| Crystal | Symmetry | System | Theory | Result |
|---|---|---|---|---|
| TiW3 | Cmmm | - | WC | electronic density of states near the Fermi level (within about 0.2 eV) 0.768 states/eV per atom; Fermi-surface average of vF 4.728 10⁵ m/s |
| silver ferrite (AgFeO2) | R-3m | - | r2SCAN | electronic density of states near the Fermi level (within about 0.2 eV) 0.766 states/eV per atom; Fermi-surface average of vF 2.006 10⁵ m/s; spin polarisation near the Fermi level 18.15 %; highest spin magnetic moment among all atomic sites 2.447 Bohr magnetons |
| Mo3WN4 | P-6m2 | - | revPBE | electronic density of states near the Fermi level (within about 0.2 eV) 0.361 states/eV per atom |
| SnWS2Se2 | P3m1 | - | r2SCAN | electronic density of states near the Fermi level (within about 0.2 eV) 0.241 states/eV per atom |
| TaSi3C4 | Pm | fixed GeSi3C4 cell | PBE | electronic density of states near the Fermi level (within about 0.2 eV) 0.331 states/eV per atom |
| RuCo | R-3m | fixed CoFe cell | SCAN | electronic density of states near the Fermi level (within about 0.2 eV) 1.039 states/eV per atom; Fermi-surface average of vF 5.022 10⁵ m/s; highest spin magnetic moment among all atomic sites 1.270 Bohr magnetons |
| SnPdAg2 | Pm | (100)-plane biaxial strain: -1.5% | r2SCAN | electronic density of states near the Fermi level (within about 0.2 eV) 0.328 states/eV per atom; E_strain 3.572 meV/atom; half-trace of the in-plane stress tensor (compression negative) -1.690 GPa |
| InAgBa6 | P-6m2 | at p = 1 GPa | PBE+SOC | electronic density of states near the Fermi level (within about 0.2 eV) 1.377 states/eV per atom |